Crystal  Symmetry  System  measured  Functional  Remark  Result
rhombohedral Hf3Zr2N5  R-3m  (0001) plane strained biaxially by -2.25%, remaining dimensions unchanged  -  PBEsol  -  electronic DOS in a window of about ±0.2 eV centered on the Fermi energy 0.299 states/eV per atom; mean biaxial stress (tension positive) -16.25 GPa
hexagonal NbW3S8  P-6m2  biaxially strained by -1.2% in the (0001) plane  -  PBE+D3(BJ)  -  calculated Eg 0.00 eV
hexagonal ZrMoS4  P-6m2  -  -  GFN1-xTB (tight binding)  doubtful: it relaxed to a cell whose proportions differ from the given one's by over 8%; without LO-TO splitting  top zone-centre optical mode 366 cm⁻¹
cubic Li3NbS4  P-43m  biaxially strained by +2.25% in the (001) plane  -  r2SCAN  doubtful  hole conductivity effective mass (directional harmonic mean) 2.139 mₑ
h-BN  P63/mmc  +1.5% biaxial strain in the (0001) plane  -  GFN1-xTB (tight binding)  -  E(ε) − E(0) 13.36 meV per atom; mean biaxial stress (tension positive) 15.03 GPa
RuIrSi4  R-3m  -  -  MACE-MPA-0 (machine-learned potential)  -  formation energy per atom -0.40 eV/atom
GeSb2Te4  -  sheet  -  PBEsol  doubtful  electron affinity 4.72 eV
Al3PAs2  Imm2  -  -  LDA  -  mean atomic volume 21.6 Å³/atom
hexagonal Zn2STe  P6_3mc  ordering with P3m1 symmetry, 50% of pairs unlike  ZnS0.5Te0.5 (alloy): band gap = 2.36 eV  LDA  -  calculated Eg 0.19 eV
monoclinic WMo7  P2/m  biaxially strained by -0.8% in the (100) plane  -  EAM (force field)  -  E(ε) − E(0) 2.882 meV per atom; mean biaxial stress (tension positive) -3.697 GPa
rhombohedral NbAl  R-3m  -  -  LAK  -  electronic DOS in a window of about ±0.2 eV centered on the Fermi energy 0.623 states/eV per atom; mean carrier speed at the Fermi energy 4.994 10⁵ m/s
CaCu5-type LaNi5  P6/mmm  -1.6% biaxial strain in the (0001) plane  -  PBEsol  -  magnetization M 0.23 μB per atom
hexagonal Ta2NbN3  P6_3/mmc  -  -  r2SCAN  doubtful: it includes the strain energy of another functional's geometry  formation energy per atom -1.11 eV/atom
trigonal SnPtS4  P-3m1  biaxially strained by +2% in the (0001) plane  -  r2SCAN+rVV10  -  E(ε) − E(0) 9.634 meV per atom; mean biaxial stress (tension positive) 3.624 GPa
rhombohedral NaNdS2  R-3m  biaxially strained by -0.5% in the (0001) plane  -  PBE  -  ε⊥ (normal to the (0001) plane) 0.399 %
Zr3VTi4Si8  Pmm2  -  -  MACE-MPA-0 (machine-learned potential)  -  formation energy per atom -0.50 eV/atom
tetragonal Ni6GeSi  P4/mmm  biaxially strained by -1% in the (001) plane  -  PBE  doubtful: the average over energy may be far from the value at the Fermi level itself, and can even change the other way  electronic DOS in a window of about ±0.2 eV centered on the Fermi energy 0.463 states/eV per atom
tetragonal BiOI  -  biaxially strained by +0.8% in the (001) plane  unstrained BiOI (P4/nmm): smallest direct gap = 1.94 eV (298 K, optical absorption)  HSE06@PBE  -  calculated lowest direct bandgap 2.421 eV
tetragonal W2MoO9  P4/mmm  at 1.5 GPa  -  PBE  -  mean atomic volume 13.9 Å³/atom
orthorhombic InAlPSb  Pmm2  at 1 GPa  -  PET-OMat-S (machine-learned potential)  -  mean atomic volume 22.1 Å³/atom
tetragonal AuAlS2  P4/mmm  -  -  LDA  -  electronic DOS in a window of about ±0.4 eV centered on the Fermi energy 0.325 states/eV per atom
rocksalt PbTe  Fm-3m  (001) plane strained biaxially by +1%, remaining dimensions unchanged  unstrained PbTe (rocksalt, Fm-3m): smallest direct gap = 0.32 eV (300 K)  GW (G₀W₀@PBEsol)  -  calculated lowest direct bandgap 1.085 eV
rhombohedral NiBr2  R-3m  -  -  vdW-DF-C09  -  lowest Γ-point phonon frequency excluding acoustic modes (imaginary reported as negative) 112.2 cm⁻¹
HfZrS4  -  sheet  -  HSE06@PBE  -  calculated Eg 2.03 eV
InGaN2  P3m1  -  -  LDA  -  B0 158 GPa
tetragonal K4PtNiH4  P4/mmm  -  -  MACE-MPA-0+D3(BJ) (machine-learned potential)  -  formation energy per atom -0.19 eV/atom
triclinic Ag2PbP2O7  P-1  -2% axial strain in the [100] direction  -  PBEsol  -  effective mass of electrons 1.33 mₑ
pyrite-type RuS2  -  -  -  rev-vdW-DF2  -  hole conductivity effective mass (directional harmonic mean) 0.957 mₑ
Pb3Si4Ge7  Cm  on the lattice of Sn3Si4Ge7  -  revTPSS  -  calculated Eg 0.00 eV
trigonal MnSnNP  P3m1  -1% axial strain in the [1-100] direction  -  PBE  -  electronic DOS in a window of about ±0.2 eV centered on the Fermi energy 0.497 states/eV per atom; mean carrier speed at the Fermi energy 3.207 10⁵ m/s; spin polarization near EF -21.78 %; maximum site-projected spin moment 2.443 μ_B
rhombohedral Li16Ta2P8O  R-3  -  -  MACE-MPA-0 (machine-learned potential)  -  formation energy per atom -0.83 eV/atom
trigonal InGaSSe  P-3m1  biaxially strained by +3.6% in the (0001) plane  -  PBE+D3(BJ)  doubtful: the gap is so narrow that the bands may be crossed or inverted  calculated Eg 0.07 eV